First-principles data

## HfZr3Se8 [R-3m]
r2SCAN+D3(BJ) results
lattice constant a: 7.560 Å
unit-cell parameter c: 19.01 Å

## Sb2 Sc2 Se3 Te3, Pb substituting for Sb (3-fold site) in a sheet, dopant: Pb, 25%
WC results
remark: doubtful
work function φ: 5.06 eV

## HfRhSi [Pnma]
PET-OMat-S (machine-learned potential) results
volume per atom: 15.9 A^3/atom

## hexagonal ZrO [P-62m], B substituting for O, 1 in 18
r²SCAN results
substitution energy E_sub: 5.92 eV

## F6 Lu1 Rb3 [C2/m]
HISS results
remark: doubtful
mh* (harmonic average over directions): 4.614 m_0

## Fe1 Li1 Nb1 Sn1(110) surface [F-43m], thickness t = 4.3 Å
PBEsol+DMFT results
max. long-lived d moment (PM state): 1.820 Bohr magnetons
maximum equal-time d-shell moment: 2.358 Bohr magnetons

## Pt8 W1 [I4/mmm], Pd substituting for Pt (next to 10 Pt and 2 W), 1-in-24 replacement
GGA-PBEsol results
density of states within about 0.4 eV of the Fermi energy: 0.816 states/eV per atom

## Au3 Bi2 Fr1 Rb2 [R-3m], Ge substituting for Bi, 1-in-8 replacement
LAK results
remark: doubtful: the moment doesn't fit the electron count, so bands are partly filled on this k-mesh
net spin magnetic moment per cell: 0.750 Bohr magnetons
largest local magnetic moment (spin contribution): 0.115 Bohr magnetons

## K1 Na2 P1 [Pmmn], neutral interstitial F atom, supercell size: 32 atoms
optB88-vdW results
remark: doubtful
net spin magnetic moment per cell: 0.001 Bohr magnetons
largest local magnetic moment (spin contribution): 0.001 Bohr magnetons

## Co3 Fe1 Ni3(11-20) surface [R3m], thickness t = 4.9 Å
MACE-MPA-0 (machine-learned potential) results
surface energy: 2.45 J/m^2

## Pb2 Pd1, thin (100)-oriented layer, thickness ≈ 14 Å, Ge substituted for the outermost Pb
DFT-LDA results
remark: doubtful
density of states within about 0.2 eV of the Fermi energy: 0.631 states/eV per atom

## Al3 Cu4 [R-3]
GGA-PBEsol results
formation energy: -0.20 eV/atom

## Ag1 Au1 Cu2(110) surface [Pmmm], thickness t = 4.4 Å
r2SCAN+SOC results
density of states within about 0.2 eV of the Fermi energy: 0.276 states/eV per atom

## Ba1 Bi1 O3 [P-1], Se substituting for Bi (site 2 of 2), 1-in-6 replacement
OFR2 results
remark: doubtful: it includes the strain energy of another functional's geometry
substitution energy E_sub: 1.49 eV

## Sr4Au5Ge3 [Cm], In substituting for Au (site 4 of 5), 1 in 15
HSE results
substitution energy E_sub: 0.46 eV

## Ir2 Ni1(001) surface [I4/mmm], thickness t = 5.4 Å
vdW-DF-C09 results
remark: doubtful: it includes the strain energy of another functional's geometry
surface energy: 3.83 J/m^2

## low cristobalite (SiO2), (001) surface, thickness t = 8.8 Å
N12-SX results
theoretical band gap: 5.58 eV
lab value: bulk SiO2 (quartz, P3121): band gap 9.0 eV (approximate)

## Ge2Sb2Se5 [P-3m1], sheet, 1 layer
DFT-LDA results
ionization potential (IP): 5.33 eV

## Cd1 Hg2 S4 Zn1(100) surface [I-42m], thickness t = 14.3 Å
r2SCAN+SOC results
remark: doubtful: it includes the strain energy of another functional's geometry
surface energy: 0.69 J/m^2

## ordered CuSe0.5S0.5 [P2_1]
HSE12s results
theoretical band gap: 0.00 eV

## TiCo2Ni3Al4 [P4mm]
r²SCAN results
density of states within about 0.4 eV of the Fermi energy: 0.635 states/eV per atom

## ordered Zr0.75Ti0.25N [I4/mmm], Hf substituting for Zr (site 1 of 2), dopant: Hf, 16.7%
HSE results
density of states within about 0.4 eV of the Fermi energy: 0.298 states/eV per atom

## C6 Nb1 Sc3 Ta2(010) surface [C2/m], thickness t = 4.8 Å
r2SCAN+SOC results
work function φ: 3.91 eV

## Al3 Mn1 Si2 Zr3 [P-62m], neutral Mn antisite on the Si site, 27-atom supercell, elemental reference states
r²SCAN results
formation energy: 2.30 eV

## L12 PtNi3 [Pm-3m], Mg substituting for Pt, 1 in 8
GGA-PBEsol results
density of states within about 0.4 eV of the Fermi energy: 1.454 states/eV per atom
net spin magnetic moment per cell: 17.62 Bohr magnetons
largest local magnetic moment (spin contribution): 0.664 Bohr magnetons

## Al4 Pd5 Sc1 [P4/mmm], W substituting for Sc, 1-in-4 replacement
MACE-MPA-0 (machine-learned potential) results
substitution energy E_sub: 2.48 eV

## RuCu8Al3 [P3m1]
vdW-DF3-opt2 results
density of states within about 0.4 eV of the Fermi energy: 0.367 states/eV per atom

## Mo2 S3 Se3 W1 [P3m1], neutral vacant Mo site (next to 3 S and 3 Se), 36-atom supercell, elemental reference states
r2SCAN+D3(BJ)-ATM results
formation energy: 6.04 eV

## Al2 Ga1 Mg2(001) surface [P2/m], thickness t = 13.8 Å
PET-OMAD-S (machine-learned potential) results
surface energy: 1.00 J/m^2

## La3 S2 Se1 [P-3m1], neutral vacant La site (next to 6 S), supercell size: 24 atoms
r²SCAN results
average outward breathing displacement of the defect's nearest neighbours: 0.051 Å
displacement d_max of the most displaced host atom: 0.075 Å

## Au1 Pd1 Sb1 Sn1(11-20) surface [P3m1], thickness t = 8.4 Å
r2SCAN+SOC results
remark: doubtful: it includes the strain energy of another functional's geometry
surface energy: 0.75 J/m^2

## CaYO4 [Cm], (010) surface, 5.6 Å film
r²SCAN results
avg. NN distance rNN: 1.899 Å
z_max − z_min of the slab's atomic positions: 5.511 Å
shortest interatomic contact: 1.328 Å